Sn₂CdS₃ (P3̄m1) / DFT (PBE) / volume 23.7 Å³/atom
W2TeO9 (Cmmm), at 2.5 GPa / DFT (PBE) / longest distance from O to its first shell of neighbours 1.920 Å / change in volume -1.469 %
MgZnSe₂ (R3̄m), P = 1.5 GPa / DFT-LDA / calculated smallest direct gap 0.575 eV
Ba₂ZrSnO₆ (P4/mmm) / revPBE / hole mass (harmonic mean over directions) 1.481 m_e